According to DFT-PBEsol, Ag substituting for In in RuIn2 in P4/mmm (1 in 16) has a DOS within ~0.4 eV of EF of 0.487 states/eV per atom. At the vdW-DF-cx level, BiSc4Te3 in Pmmm, No. 47 shows a DOS within ~0.4 eV of EF of 0.750 states/eV per atom. According to hybrid DFT (HSE06), B substituting for C (site 1 of 4) in Hf7TiC8 in P4/mmm (1 in 16) has a DOS within ~0.4 eV of EF of 0.128 states/eV per atom. At the DFT (LDA) level, a neutral Va_Sn center (site 2 of 2) in Sn3InAg12 in P4/mmm, No. 123 (supercell of 32 atoms) (remark: doubtful) shows a DOS within ~0.4 eV of EF of 0.322 states/eV per atom. At the r2SCAN+D3(BJ) level, a neutral Va_Ir center in IrV2Ti in F-43m, No. 216 (supercell of 32 atoms) (remark: doubtful: the cells may be in different spin or electronic states, so their differences needn't come from the stated change) shows a DOS within ~0.4 eV of EF of 0.658 states/eV per atom and a cell spin magnetic moment of 9.246 Bohr magnetons. According to hybrid DFT (HSE06), Bi substituting for Pb in Cs2PbCrCl6 in I4/m (1 in 4) (remark: doubtful: the run may have ended in a false, metastable or unconverged electronic or spin state) has a DOS within ~0.4 eV of EF of 0.102 states/eV per atom. According to DFT (r2SCAN), Ti substituting for V in Zr3VN4 in R-3m (1 in 4) has a DOS within ~0.4 eV of EF of 0.360 states/eV per atom and a spin polarization near EF of 13.77 %. According to DFT-PBEsol, a neutral Ga vacancy in SrGaSi in I41md (30-atom cell) has a DOS within ~0.4 eV of EF of 0.435 states/eV per atom.